Task: estimate the transition-state theory on HSE06-D3(BJ)//r2SCAN+rVV10 result for the reaction Hhfac → hfac* + H* (by O-H scission, opening one of the surface's Si-O bonds; Hhfac = hexafluoroacetylacetone (enol)) on methylated amorphous SiO2 (a model of SiOCH), with 2.8 Si-CH3 and 1.4 OH per nm² (1.45 nm² cell, gas at 10 Pa) (remark: r2SCAN+rVV10 missed its lab check on sticking probabilities; one patch of a glass that a learned potential made; the slab may have a lower form; with estimated vibrations).
Answer: log10 of the rate constant from the adsorbed state in s⁻¹ at 250 °C -6.0